DFT results

According to WC, cadmium titanate (space group I4/mcm) (remark: doubtful: it includes the strain energy of another functional's geometry) has a formation energy of -2.36 eV/atom. Experimentally, CdTiO3 (phase not stated) has a formation enthalpy of -1231.8 kJ/mol (298 K).